Relaxed structures from a DFT study of Fe on Ti's site at the top of the slip by 1/3[-12-10] on (10-10) in Ti (P63/mmc)

They can include metastable forms and reference structures, such as a clean host or a free molecule. Learned potentials proposed many of the starting structures, and made any amorphous part.

A guest at one site (FeTi143, net moment 4.1 μB), relaxed in r2SCAN with the slip held:
144
Lattice="5.8718 -9.2776 0 5.8718 9.2776 0 0.4404 0 23.0666" pbc="T T T"
Ti 5.871 -5.796 0.776
Ti 2.936 -1.161 0.773
Ti 5.872 -1.158 0.788
Ti 8.808 -1.159 0.782
Ti 2.936 3.48 0.773
Ti 5.872 3.477 0.788
Ti 8.808 3.479 0.782
Ti 5.871 8.116 0.776
Ti 7.341 -3.472 1.646
Ti 7.341 5.791 1.646
Ti 4.401 -3.476 1.655
Ti 1.471 1.16 1.652
Ti 4.399 1.16 1.652
Ti 7.343 1.16 1.658
Ti 10.277 1.16 1.65
Ti 4.401 5.795 1.655
Ti 4.404 -5.8 3.323
Ti 7.341 -5.783 3.307
Ti 1.47 -1.175 3.307
Ti 4.398 -1.151 3.332
Ti 7.344 -1.153 3.338
Ti 10.276 -1.159 3.323
Ti 4.398 3.471 3.332
Ti 7.344 3.472 3.338
Ti 5.903 -8.118 4.199
Ti 2.941 -3.47 4.221
Ti 5.865 -3.48 4.206
Ti 8.812 -3.488 4.221
Ti 2.898 1.16 4.219
Ti 5.86 1.16 4.22
Ti 8.832 1.16 4.232
Ti 5.865 5.799 4.206
Ti 5.897 -5.831 5.855
Ti 5.861 -1.155 5.851
Ti 8.822 -1.156 5.858
Ti 2.907 -1.127 5.887
Ti 2.907 3.446 5.887
Ti 5.861 3.475 5.851
Ti 8.822 3.476 5.858
Ti 5.897 8.151 5.855
Fe 1.448 1.16 6.689
Ti 4.412 -3.467 6.772
Ti 7.323 -3.498 6.75
Ti 4.401 1.16 6.812
Ti 7.334 1.16 6.776
Ti 10.322 1.16 6.832
Ti 4.412 5.787 6.772
Ti 7.323 5.817 6.75
Ti 7.319 -5.799 8.27
Ti 1.448 -1.159 8.27
Ti 7.341 -1.154 8.309
Ti 7.341 3.474 8.309
Ti 4.392 -5.765 8.381
Ti 4.435 -1.165 8.418
Ti 10.264 -1.193 8.381
Ti 4.435 3.484 8.418
Ti 2.853 1.16 9.185
Ti 2.906 -3.464 9.311
Ti 8.778 -3.494 9.311
Ti 8.816 1.16 9.346
Ti 5.902 -8.118 9.365
Ti 5.909 -3.476 9.449
Ti 5.909 5.795 9.449
Ti 5.901 1.16 9.46
Ti 7.753 -5.828 10.89
Ti 7.755 -1.175 10.945
Ti 1.881 -1.13 10.89
Ti 7.755 3.494 10.945
Ti 4.853 -5.801 11.049
Ti 10.725 -1.157 11.049
Ti 4.888 -1.158 11.101
Ti 4.888 3.477 11.101
Ti 3.375 1.16 11.948
Ti 6.31 -8.118 12.048
Ti 3.362 -3.47 11.999
Ti 9.234 -3.489 11.999
Ti 9.218 1.16 12.032
Ti 6.33 -3.492 12.088
Ti 6.338 1.16 12.104
Ti 6.33 5.811 12.088
Ti 6.323 -5.806 13.622
Ti 6.334 -1.162 13.646
Ti 9.234 -1.168 13.599
Ti 3.358 -1.147 13.592
Ti 3.358 3.467 13.592
Ti 6.334 3.482 13.646
Ti 9.234 3.487 13.599
Ti 6.323 8.125 13.622
Ti 4.838 -3.474 14.529
Ti 1.914 1.16 14.53
Ti 4.838 1.16 14.525
Ti 10.709 1.16 14.529
Ti 4.838 5.793 14.529
Ti 7.787 -3.485 14.555
Ti 7.787 1.16 14.572
Ti 7.787 5.804 14.555
Ti 4.839 -5.798 16.172
Ti 7.784 -5.805 16.184
Ti 1.913 -1.154 16.184
Ti 4.839 -1.158 16.176
Ti 7.787 -1.164 16.198
Ti 10.71 -1.16 16.172
Ti 4.839 3.477 16.176
Ti 7.787 3.483 16.198
Ti 6.309 -8.118 17.063
Ti 3.38 -3.477 17.079
Ti 6.309 -3.48 17.066
Ti 9.252 -3.481 17.079
Ti 3.379 1.16 17.072
Ti 6.308 1.16 17.068
Ti 9.252 1.16 17.084
Ti 6.309 5.799 17.066
Ti 6.31 -5.799 18.741
Ti 3.377 -1.158 18.747
Ti 6.31 -1.16 18.746
Ti 3.377 3.477 18.747
Ti 6.31 3.48 18.746
Ti 6.31 8.118 18.741
Ti 9.252 -1.161 18.751
Ti 9.252 3.481 18.751
Ti 4.845 -3.478 19.62
Ti 7.779 -3.478 19.616
Ti 1.907 1.16 19.615
Ti 4.845 1.16 19.619
Ti 7.779 1.16 19.618
Ti 10.718 1.16 19.62
Ti 4.845 5.797 19.62
Ti 7.779 5.797 19.616
Ti 4.847 -5.799 21.301
Ti 7.779 -5.797 21.298
Ti 1.907 -1.162 21.298
Ti 4.844 -1.158 21.302
Ti 7.779 -1.159 21.302
Ti 10.719 -1.159 21.301
Ti 4.844 3.477 21.302
Ti 7.779 3.478 21.302
Ti 6.316 -8.118 22.166
Ti 3.377 -3.481 22.162
Ti 6.311 -3.475 22.166
Ti 9.249 -3.477 22.162
Ti 3.373 1.16 22.162
Ti 6.312 1.16 22.171
Ti 9.249 1.16 22.167
Ti 6.311 5.794 22.166

A guest at one site (FeTi143, net moment 0.8 μB), relaxed in r2SCAN with the slip held:
144
Lattice="5.8718 -9.2776 0 5.8718 9.2776 0 0.4404 0 23.0666" pbc="T T T"
Ti 5.873 -5.798 0.773
Ti 2.936 -1.159 0.774
Ti 5.871 -1.16 0.774
Ti 8.808 -1.16 0.775
Ti 2.936 3.478 0.774
Ti 5.872 3.479 0.774
Ti 8.807 3.479 0.775
Ti 5.873 8.117 0.773
Ti 4.405 -3.479 1.646
Ti 7.339 -3.475 1.647
Ti 1.467 1.16 1.644
Ti 4.406 1.16 1.646
Ti 10.274 1.16 1.646
Ti 4.405 5.798 1.646
Ti 7.339 5.795 1.647
Ti 7.339 1.16 1.653
Ti 4.404 -5.801 3.318
Ti 7.339 -5.795 3.314
Ti 1.467 -1.163 3.314
Ti 4.406 -1.159 3.316
Ti 7.338 -1.157 3.327
Ti 10.276 -1.157 3.318
Ti 4.406 3.478 3.316
Ti 7.338 3.477 3.327
Ti 5.873 -8.118 4.206
Ti 2.94 -3.486 4.206
Ti 5.87 -3.472 4.216
Ti 8.812 -3.472 4.205
Ti 2.935 1.159 4.199
Ti 5.867 1.159 4.224
Ti 8.806 1.16 4.223
Ti 5.869 5.792 4.216
Ti 5.867 -5.796 5.846
Ti 2.935 -1.171 5.831
Ti 2.935 3.489 5.83
Ti 5.866 8.115 5.846
Ti 5.874 -1.154 5.872
Ti 8.813 -1.16 5.86
Ti 5.873 3.474 5.871
Ti 8.813 3.48 5.861
Ti 7.342 -3.483 6.776
Ti 4.41 -3.446 6.799
Ti 1.488 1.16 6.756
Ti 4.369 1.159 6.784
Ti 7.332 1.16 6.807
Ti 10.284 1.16 6.788
Ti 4.408 5.765 6.798
Ti 7.341 5.802 6.776
Ti 4.433 -5.796 8.327
Ti 7.38 -5.826 8.332
Ti 7.335 -1.15 8.35
Ti 10.304 -1.163 8.325
Ti 1.507 -1.131 8.334
Ti 4.34 -1.096 8.42
Ti 4.34 3.415 8.417
Ti 7.333 3.469 8.35
Fe 2.847 1.159 9.243
Ti 5.859 -8.117 9.399
Ti 2.932 -3.476 9.359
Ti 5.884 -3.46 9.385
Ti 8.807 -3.482 9.362
Ti 8.852 1.161 9.428
Ti 5.883 5.78 9.382
Ti 5.91 1.158 9.494
Ti 4.816 -5.808 10.973
Ti 7.752 -5.801 10.962
Ti 1.881 -1.159 10.963
Ti 7.77 -1.168 11.005
Ti 10.686 -1.151 10.971
Ti 7.771 3.488 11.007
Ti 4.912 -1.187 11.075
Ti 4.91 3.508 11.072
Ti 3.421 1.16 11.732
Ti 3.371 -3.471 12.045
Ti 9.241 -3.487 12.047
Ti 6.316 5.814 12.049
Ti 6.277 -8.118 12.057
Ti 6.317 -3.495 12.051
Ti 6.321 1.16 12.099
Ti 9.234 1.159 12.081
Ti 6.295 -5.79 13.607
Ti 6.338 -1.177 13.644
Ti 9.248 -1.174 13.612
Ti 3.367 -1.107 13.552
Ti 3.367 3.426 13.551
Ti 6.337 3.498 13.644
Ti 9.249 3.494 13.611
Ti 6.294 8.109 13.606
Ti 4.827 -3.457 14.534
Ti 7.795 -3.498 14.549
Ti 1.9 1.159 14.468
Ti 4.849 1.159 14.504
Ti 4.826 5.777 14.535
Ti 7.796 5.817 14.548
Ti 7.787 1.16 14.565
Ti 10.718 1.16 14.552
Ti 4.84 -5.792 16.176
Ti 7.785 -5.816 16.159
Ti 4.836 -1.154 16.17
Ti 7.788 -1.167 16.19
Ti 10.712 -1.167 16.176
Ti 1.913 -1.142 16.16
Ti 4.836 3.473 16.17
Ti 7.787 3.486 16.19
Ti 3.379 1.16 17.045
Ti 6.313 -8.118 17.061
Ti 3.373 -3.475 17.078
Ti 6.313 -3.48 17.055
Ti 9.245 -3.483 17.079
Ti 6.308 1.159 17.063
Ti 9.252 1.16 17.077
Ti 6.313 5.8 17.055
Ti 6.313 -5.797 18.735
Ti 3.374 -1.151 18.737
Ti 6.31 -1.162 18.738
Ti 9.251 -1.161 18.747
Ti 3.374 3.47 18.737
Ti 6.31 3.481 18.738
Ti 9.251 3.48 18.747
Ti 6.313 8.116 18.734
Ti 4.843 -3.477 19.611
Ti 7.781 -3.478 19.613
Ti 1.905 1.16 19.606
Ti 4.846 1.16 19.609
Ti 7.777 1.16 19.61
Ti 10.72 1.16 19.613
Ti 4.843 5.797 19.611
Ti 7.781 5.799 19.613
Ti 4.846 -5.798 21.294
Ti 7.78 -5.8 21.291
Ti 1.908 -1.159 21.291
Ti 4.844 -1.159 21.292
Ti 7.779 -1.16 21.295
Ti 10.718 -1.161 21.294
Ti 4.844 3.478 21.293
Ti 7.779 3.479 21.294
Ti 6.312 -8.118 22.159
Ti 3.376 -3.48 22.159
Ti 6.312 -3.478 22.158
Ti 9.248 -3.478 22.159
Ti 3.376 1.16 22.155
Ti 6.312 1.16 22.16
Ti 9.247 1.16 22.158
Ti 6.312 5.798 22.158

A guest at one site (FeTi143, net moment 3.6 μB), relaxed in r2SCAN with the slip held:
144
Lattice="5.8718 -9.2776 0 5.8718 9.2776 0 0.4404 0 23.0666" pbc="T T T"
Ti 5.867 -5.799 0.783
Ti 2.935 -1.157 0.78
Ti 5.875 -1.159 0.782
Ti 8.806 -1.163 0.78
Ti 2.939 3.479 0.785
Ti 5.868 3.479 0.788
Ti 8.81 3.479 0.784
Ti 5.875 8.117 0.782
Ti 4.401 -3.472 1.653
Ti 7.34 -3.483 1.653
Ti 1.468 1.164 1.653
Ti 4.405 1.16 1.657
Ti 7.342 1.165 1.651
Ti 10.273 1.153 1.653
Ti 4.405 5.799 1.657
Ti 7.342 5.793 1.651
Ti 4.403 -5.799 3.323
Ti 7.337 -5.799 3.341
Ti 1.472 -1.169 3.317
Ti 4.405 -1.156 3.343
Ti 7.344 -1.151 3.317
Ti 10.277 -1.164 3.343
Ti 4.397 3.479 3.342
Ti 7.34 3.479 3.343
Ti 5.881 -8.124 4.206
Ti 2.939 -3.479 4.222
Ti 5.881 -3.473 4.206
Ti 8.794 -3.483 4.216
Ti 2.922 1.163 4.216
Ti 5.873 1.169 4.218
Ti 8.811 1.16 4.222
Ti 5.873 5.789 4.218
Ti 5.839 -5.799 5.834
Ti 5.897 -1.168 5.853
Ti 8.797 -1.188 5.867
Ti 2.926 -1.132 5.867
Ti 2.949 3.479 5.892
Ti 5.863 3.479 5.908
Ti 8.805 3.479 5.884
Ti 5.897 8.126 5.853
Ti 4.396 -3.458 6.762
Ti 7.315 -3.542 6.832
Ti 4.425 1.146 6.765
Ti 10.268 1.138 6.762
Ti 1.443 1.223 6.832
Ti 7.352 1.153 6.774
Ti 4.425 5.813 6.765
Ti 7.352 5.806 6.774
Ti 4.544 -5.799 8.306
Fe 7.299 -5.799 8.312
Ti 1.473 -1.153 8.346
Ti 7.345 -1.166 8.346
Ti 4.428 -1.183 8.361
Ti 10.3 -1.137 8.361
Ti 4.247 3.479 8.363
Ti 7.339 3.479 8.39
Ti 8.791 -3.419 9.279
Ti 2.92 1.099 9.279
Ti 5.821 1.197 9.339
Ti 5.821 5.761 9.339
Ti 5.905 -8.095 9.389
Ti 2.97 -3.531 9.38
Ti 5.905 -3.502 9.389
Ti 8.842 1.211 9.38
Ti 7.697 -5.799 10.826
Ti 4.81 -5.799 10.994
Ti 1.913 -1.154 11.024
Ti 4.856 -1.152 11.034
Ti 7.784 -1.165 11.024
Ti 10.728 -1.167 11.034
Ti 4.894 3.479 11.053
Ti 7.815 3.479 11.085
Ti 9.224 -3.52 11.961
Ti 3.352 1.2 11.961
Ti 6.333 1.157 12.015
Ti 6.333 5.801 12.015
Ti 6.299 -8.109 12.06
Ti 3.392 -3.467 12.051
Ti 6.299 -3.488 12.06
Ti 9.264 1.148 12.051
Ti 6.316 -5.799 13.604
Ti 9.249 -1.185 13.595
Ti 3.377 -1.135 13.595
Ti 6.315 -1.15 13.614
Ti 3.34 3.479 13.596
Ti 6.319 3.479 13.627
Ti 9.268 3.479 13.627
Ti 6.315 8.108 13.614
Ti 4.844 -3.471 14.548
Ti 7.778 -3.475 14.529
Ti 1.906 1.156 14.529
Ti 4.841 1.172 14.504
Ti 7.786 1.162 14.531
Ti 10.716 1.151 14.548
Ti 4.841 5.786 14.504
Ti 7.786 5.796 14.531
Ti 4.85 -5.799 16.184
Ti 7.776 -5.799 16.172
Ti 1.912 -1.16 16.177
Ti 7.784 -1.159 16.177
Ti 10.713 -1.171 16.172
Ti 4.842 -1.148 16.172
Ti 4.836 3.479 16.17
Ti 7.785 3.479 16.185
Ti 6.313 -8.123 17.07
Ti 3.378 -3.478 17.07
Ti 6.313 -3.474 17.07
Ti 9.248 -3.481 17.062
Ti 3.376 1.162 17.062
Ti 6.311 1.163 17.055
Ti 9.25 1.159 17.07
Ti 6.311 5.796 17.055
Ti 6.314 -5.799 18.743
Ti 3.377 -1.157 18.742
Ti 6.312 -1.155 18.741
Ti 9.249 -1.162 18.742
Ti 3.375 3.479 18.742
Ti 6.31 3.479 18.741
Ti 9.25 3.479 18.748
Ti 6.312 8.113 18.741
Ti 4.845 -3.477 19.617
Ti 7.78 -3.479 19.615
Ti 1.908 1.159 19.615
Ti 4.844 1.161 19.613
Ti 7.78 1.161 19.614
Ti 10.717 1.158 19.617
Ti 4.844 5.797 19.613
Ti 7.78 5.797 19.614
Ti 4.845 -5.799 21.299
Ti 7.78 -5.799 21.302
Ti 1.909 -1.161 21.297
Ti 4.845 -1.158 21.3
Ti 7.78 -1.159 21.297
Ti 10.716 -1.161 21.3
Ti 4.844 3.479 21.299
Ti 7.779 3.479 21.302
Ti 6.313 -8.119 22.166
Ti 3.377 -3.479 22.164
Ti 6.313 -3.478 22.166
Ti 9.249 -3.48 22.164
Ti 3.377 1.161 22.164
Ti 6.311 1.161 22.165
Ti 9.248 1.16 22.164
Ti 6.311 5.797 22.165

A guest at one site (FeTi143, net moment 4.1 μB), relaxed in r2SCAN with the slip held:
144
Lattice="5.8718 -9.2776 0 5.8718 9.2776 0 0.4404 0 23.0666" pbc="T T T"
Ti 5.872 -5.797 0.779
Ti 2.935 -1.161 0.776
Ti 5.872 -1.158 0.789
Ti 8.808 -1.158 0.784
Ti 2.935 3.48 0.776
Ti 5.872 3.477 0.789
Ti 8.808 3.478 0.784
Ti 5.872 8.116 0.779
Ti 7.342 -3.472 1.648
Ti 7.342 5.792 1.648
Ti 4.401 -3.477 1.654
Ti 1.47 1.16 1.66
Ti 4.398 1.16 1.653
Ti 7.341 1.16 1.66
Ti 10.278 1.16 1.653
Ti 4.401 5.796 1.654
Ti 4.404 -5.801 3.324
Ti 7.341 -5.781 3.313
Ti 1.469 -1.177 3.313
Ti 4.398 -1.152 3.329
Ti 7.344 -1.152 3.339
Ti 10.276 -1.158 3.324
Ti 4.398 3.471 3.329
Ti 7.344 3.472 3.339
Ti 5.902 -8.118 4.205
Ti 2.943 -3.471 4.221
Ti 5.864 -3.48 4.207
Ti 8.815 -3.487 4.221
Ti 2.9 1.16 4.224
Ti 5.856 1.16 4.22
Ti 8.83 1.16 4.228
Ti 5.864 5.799 4.207
Ti 5.887 -5.822 5.856
Ti 5.86 -1.153 5.851
Ti 8.822 -1.154 5.859
Ti 2.919 -1.132 5.885
Ti 2.919 3.451 5.885
Ti 5.86 3.473 5.851
Ti 8.822 3.473 5.859
Ti 5.887 8.141 5.856
Ti 7.325 -3.505 6.744
Fe 1.45 1.16 6.704
Ti 7.325 5.824 6.744
Ti 4.415 -3.47 6.772
Ti 4.391 1.16 6.825
Ti 7.33 1.16 6.771
Ti 10.322 1.16 6.834
Ti 4.415 5.79 6.772
Ti 7.322 -5.842 8.26
Ti 7.337 -1.166 8.305
Ti 1.45 -1.116 8.26
Ti 7.337 3.486 8.305
Ti 4.393 -5.768 8.384
Ti 4.435 -1.167 8.416
Ti 10.265 -1.19 8.384
Ti 4.435 3.487 8.416
Ti 2.888 1.16 9.241
Ti 2.907 -3.455 9.306
Ti 8.779 -3.504 9.306
Ti 8.812 1.16 9.331
Ti 5.869 -8.118 9.364
Ti 5.91 -3.489 9.446
Ti 5.91 5.808 9.446
Ti 5.899 1.16 9.457
Ti 7.757 -5.819 10.915
Ti 7.752 -1.169 10.942
Ti 1.885 -1.14 10.915
Ti 7.752 3.488 10.942
Ti 4.857 -5.803 11.061
Ti 4.883 -1.162 11.096
Ti 10.729 -1.155 11.061
Ti 4.883 3.481 11.096
Ti 6.325 -8.118 12.045
Ti 3.357 -3.471 11.995
Ti 9.229 -3.488 11.995
Ti 3.377 1.16 11.977
Ti 9.22 1.16 12.026
Ti 6.326 -3.489 12.09
Ti 6.336 1.16 12.105
Ti 6.326 5.808 12.09
Ti 6.324 -5.808 13.625
Ti 3.362 -1.153 13.6
Ti 6.331 -1.162 13.647
Ti 9.231 -1.167 13.602
Ti 3.362 3.473 13.6
Ti 6.331 3.481 13.647
Ti 9.231 3.486 13.602
Ti 6.324 8.127 13.625
Ti 4.839 -3.478 14.532
Ti 1.915 1.16 14.541
Ti 4.839 1.16 14.535
Ti 10.71 1.16 14.527
Ti 4.839 5.797 14.532
Ti 7.784 -3.485 14.556
Ti 7.788 1.16 14.57
Ti 7.784 5.804 14.556
Ti 4.839 -5.799 16.175
Ti 7.784 -5.802 16.189
Ti 1.912 -1.156 16.189
Ti 4.839 -1.16 16.18
Ti 7.787 -1.163 16.199
Ti 10.711 -1.159 16.175
Ti 4.839 3.479 16.18
Ti 7.787 3.483 16.199
Ti 6.31 -8.118 17.065
Ti 3.38 -3.478 17.079
Ti 6.308 -3.48 17.069
Ti 9.252 -3.48 17.079
Ti 3.378 1.16 17.077
Ti 6.309 1.16 17.071
Ti 9.252 1.16 17.084
Ti 6.308 5.799 17.069
Ti 6.31 -5.8 18.744
Ti 6.31 -1.16 18.749
Ti 6.31 3.479 18.749
Ti 6.31 8.119 18.744
Ti 3.377 -1.159 18.75
Ti 9.251 -1.161 18.753
Ti 3.377 3.478 18.75
Ti 9.251 3.48 18.753
Ti 4.845 -3.478 19.622
Ti 7.779 -3.478 19.617
Ti 1.907 1.16 19.618
Ti 4.845 1.16 19.621
Ti 7.78 1.16 19.62
Ti 10.717 1.16 19.622
Ti 4.845 5.798 19.622
Ti 7.779 5.797 19.617
Ti 4.847 -5.799 21.304
Ti 7.779 -5.796 21.3
Ti 1.907 -1.162 21.3
Ti 4.844 -1.158 21.305
Ti 7.779 -1.159 21.304
Ti 10.718 -1.159 21.304
Ti 4.844 3.477 21.305
Ti 7.779 3.478 21.304
Ti 6.316 -8.118 22.169
Ti 3.377 -3.481 22.164
Ti 6.311 -3.476 22.167
Ti 9.249 -3.477 22.164
Ti 3.372 1.16 22.166
Ti 6.312 1.16 22.172
Ti 9.249 1.16 22.169
Ti 6.311 5.795 22.167

A guest at one site (FeTi143, net moment 3.9 μB), relaxed in r2SCAN with the slip held:
144
Lattice="5.8718 -9.2776 0 5.8718 9.2776 0 0.4404 0 23.0666" pbc="T T T"
Ti 5.908 -5.798 0.743
Ti 5.833 3.479 0.742
Ti 5.874 -1.16 0.784
Ti 8.807 -1.184 0.769
Ti 2.935 -1.136 0.769
Fe 2.936 3.479 0.777
Ti 8.809 3.479 0.765
Ti 5.874 8.118 0.784
Ti 4.413 -3.485 1.635
Ti 7.373 -3.497 1.618
Ti 1.501 1.178 1.618
Ti 4.371 1.174 1.619
Ti 7.331 1.167 1.635
Ti 10.285 1.165 1.635
Ti 4.371 5.784 1.619
Ti 7.331 5.792 1.635
Ti 4.416 -5.798 3.298
Ti 7.385 -5.798 3.288
Ti 1.469 -1.155 3.303
Ti 4.403 -1.156 3.306
Ti 7.34 -1.164 3.303
Ti 10.275 -1.163 3.306
Ti 4.359 3.479 3.285
Ti 7.328 3.479 3.299
Ti 5.878 -8.113 4.185
Ti 2.935 -3.485 4.187
Ti 5.878 -3.484 4.185
Ti 8.808 -3.464 4.222
Ti 2.937 1.144 4.222
Ti 5.866 1.164 4.183
Ti 8.807 1.166 4.187
Ti 5.866 5.794 4.183
Ti 5.882 -5.798 5.826
Ti 2.935 -1.168 5.839
Ti 5.873 -1.16 5.827
Ti 8.807 -1.151 5.839
Ti 2.936 3.479 5.827
Ti 5.859 3.479 5.823
Ti 8.808 3.479 5.825
Ti 5.873 8.118 5.827
Ti 4.406 -3.482 6.757
Ti 7.339 -3.477 6.775
Ti 1.468 1.158 6.775
Ti 4.404 1.156 6.774
Ti 7.337 1.163 6.758
Ti 10.278 1.163 6.757
Ti 4.404 5.802 6.774
Ti 7.337 5.795 6.758
Ti 4.406 -5.798 8.329
Ti 7.342 -5.798 8.334
Ti 1.466 -1.163 8.333
Ti 4.406 -1.165 8.334
Ti 7.338 -1.156 8.333
Ti 10.278 -1.154 8.334
Ti 4.403 3.479 8.329
Ti 7.336 3.479 8.326
Ti 5.871 -8.116 9.382
Ti 2.933 -3.483 9.373
Ti 5.871 -3.481 9.382
Ti 8.809 -3.477 9.384
Ti 2.937 1.157 9.384
Ti 5.873 1.161 9.382
Ti 8.805 1.164 9.373
Ti 5.873 5.797 9.382
Ti 4.845 -5.798 11.004
Ti 7.782 -5.798 11.005
Ti 1.909 -1.162 11.002
Ti 4.844 -1.161 11.003
Ti 7.78 -1.157 11.002
Ti 10.716 -1.158 11.003
Ti 4.842 3.479 11
Ti 7.778 3.479 10.997
Ti 6.314 -8.118 12.05
Ti 3.377 -3.481 12.045
Ti 6.314 -3.479 12.05
Ti 6.31 1.16 12.05
Ti 9.249 1.162 12.045
Ti 6.31 5.798 12.05
Ti 9.248 -3.479 12.051
Ti 3.376 1.16 12.051
Ti 6.313 -5.798 13.619
Ti 3.376 -1.161 13.616
Ti 6.312 -1.16 13.618
Ti 9.248 -1.158 13.616
Ti 3.377 3.479 13.622
Ti 6.311 3.479 13.617
Ti 9.248 3.479 13.619
Ti 6.312 8.118 13.618
Ti 4.845 -3.48 14.549
Ti 7.779 1.161 14.548
Ti 10.717 1.16 14.549
Ti 7.779 5.798 14.548
Ti 7.781 -3.48 14.552
Ti 1.909 1.16 14.552
Ti 4.844 1.16 14.552
Ti 4.844 5.799 14.552
Ti 4.847 -5.798 16.192
Ti 7.779 -5.798 16.195
Ti 1.91 -1.161 16.187
Ti 4.843 -1.16 16.189
Ti 7.782 -1.158 16.187
Ti 10.715 -1.159 16.189
Ti 4.846 3.479 16.193
Ti 7.777 3.479 16.193
Ti 6.315 -8.12 17.08
Ti 3.377 -3.48 17.075
Ti 6.315 -3.477 17.08
Ti 9.248 -3.486 17.081
Ti 3.376 1.166 17.081
Ti 6.309 1.158 17.081
Ti 9.248 1.161 17.075
Ti 6.309 5.8 17.081
Ti 3.376 -1.155 18.741
Ti 9.247 -1.164 18.741
Ti 6.312 -5.798 18.758
Ti 6.314 -1.161 18.761
Ti 3.378 3.479 18.772
Ti 6.311 3.479 18.759
Ti 9.248 3.479 18.756
Ti 6.314 8.119 18.761
Ti 4.839 -3.474 19.613
Ti 7.786 -3.489 19.629
Ti 1.914 1.169 19.629
Ti 4.839 1.166 19.628
Ti 7.784 1.156 19.612
Ti 10.711 1.155 19.613
Ti 4.839 5.792 19.628
Ti 7.784 5.802 19.612
Ti 4.849 -5.798 21.301
Ti 7.793 -1.174 21.298
Ti 10.703 -1.175 21.3
Ti 1.921 -1.146 21.298
Ti 4.831 -1.145 21.3
Ti 4.852 3.479 21.349
Ti 7.775 3.479 21.302
Ti 7.772 -5.798 21.354
Ti 6.291 -8.137 22.145
Ti 3.376 -3.476 22.148
Ti 6.291 -3.46 22.145
Ti 6.334 1.141 22.145
Ti 9.248 1.157 22.148
Ti 6.334 5.817 22.145
Ti 9.248 -3.508 22.202
Ti 3.376 1.189 22.202
